PW6B95-D3(BJ)//ωB97X-D3(BJ) run on gas-phase protolysis MnCp2 + HI → MnCpI + CpH (remark: the same calculation in ωB97M-V missed its lab check on activation energies; a ground state's spin is unsure) finished: activation enthalpy at 298 K (from separated reactants, sextet path) = 10.6 kJ/mol